CdSe [No. 186], substitutional Te solute on the Se site at the (0001) deformation fault (I2), charge 0 by HSE06 on r2SCAN geometries (VASP) (remark: not checked against measurements) -> segregation energy at the site closest to the fault plane (negative = bound) -0.011 eV
Ge [No. 227], substitutional Te on the Ge site at the (111) extrinsic stacking fault, charge 0 by PBEsol on rescaled r2SCAN geometries (VASP) (remark: not checked against measurements; the reference site may not be converged; a lower structure may be missing) -> segregation energy at the site closest to the fault plane (negative = bound) -0.155 eV, segregation energy on the site near the fault that is lowest in r2SCAN but not in this method, negative if bound -0.151 eV